First-principles data

With DFT (r2SCAN), we obtain for AlTi₈Ge₂ (space group No. 12) a g(EF) of 0.59 per eV per atom.
Calculations on manganese (Mn) (space group No. 139) with DFT (r2SCAN) yield an avg. Bader vol. (Mn) of 14.9 Å^3.
Calculations on Fr2LiLaBr6 (space group Fm-3m) with hybrid DFT (HSE06) yield a theoretical direct band gap of 5.34 eV, a theoretical SOC-corrected band gap of 5.21 eV and a theoretical min. direct gap (incl. SOC) of 5.21 eV.
Calculations on Ba₅TlI₄ (space group No. 87) with r²SCAN+rVV10 yield a spectral reflectance R(λ) at 450 nm of 19 %, a spectral reflectance R(λ) at 550 nm of 28 %, a spectral reflectance R(λ) at 633 nm of 30 % and a spectral reflectance R(λ) at 650 nm of 31 %.
With DFT (r2SCAN), we obtain for AgCo₄Hf (space group No. 216) a bare plasma frequency ωpl of 4.08 eV, a square root of the mean-square Fermi velocity of 2.83 ×10⁵ m/s, a ρλ of 10.0 ×10⁻¹⁶ Ω m² and a current spin polarisation P of 38 %.
Calculations on SnCsBO₃ (space group No. 198) with DFT (r2SCAN) yield an average Bader charge of Cs of 0.86 e, an average Bader charge of Sn of 1.33 e, an average Bader charge of B of 2.40 e and an average Bader charge of O of -1.53 e.
Calculations on Ca4ErO(BO3)3 (space group Cm) with DFT (r2SCAN) yield an E_f of -3.25 eV atom⁻¹.
Calculations on ordered LaNi₂In₀.₅Ga₀.₅ (space group No. 164) with DFT (r2SCAN) yield an avg. Bader vol. (La) of 23.0 Å^3, an avg. Bader vol. (Ni) of 16.8 Å^3, an avg. Bader vol. (In) of 21.2 Å^3 and an avg. Bader vol. (Ga) of 18.9 Å^3.
With r²SCAN shifted to the HSE06 gap with spin–orbit coupling, we obtain for Y₂LaK₃Te₆ (space group No. 12) a static index of refraction (electronic only) of 2.46, a high-frequency dielectric constant of 6.04, an index of refraction n for 589 nm light of 2.76, a long-wavelength refractive-index anisotropy of 0.163, a 589 nm birefringence of 0.298 and a direct absorption onset at α = 1 μm⁻¹ of 2.61 eV.
Calculations on RuWTaTi (space group No. 99) with DFT (r2SCAN) yield an avg. Bader vol. (Ti) of 9.6 Å^3, an avg. Bader vol. (Ta) of 13.9 Å^3, an avg. Bader vol. (W) of 19.9 Å^3 and an avg. Bader vol. (Ru) of 19.5 Å^3.
Calculations on yttrium chromium borate (YCr₃(BO₃)₄) (space group No. 155) with r²SCAN+U shifted to the HSE06 gap yield a static index of refraction (electronic only) of 1.88, a high-frequency dielectric constant of 3.54, an index of refraction n for 589 nm light of 1.91, a long-wavelength refractive-index anisotropy of 0.074, a 589 nm birefringence of 0.079 and an Abbe number Vd of 42.
Calculations on Ti3TaGa2C2 (space group P3m1) with DFT (r2SCAN) yield a spectral reflectance R(λ) at 450 nm of 49 %, a spectral reflectance R(λ) at 550 nm of 47 %, a spectral reflectance R(λ) at 633 nm of 50 % and a spectral reflectance R(λ) at 650 nm of 50 %.